{"formula": "monoclinic BeZnSi2As4", "sg": "C2", "xc": "GGA-PBEsol", "calculated energy gap [eV]": 0.92}
{"formula": "tetragonal Sr4GeS5", "sg": "I4/m", "xc": "r²SCAN", "calculated energy gap [eV]": 2.08}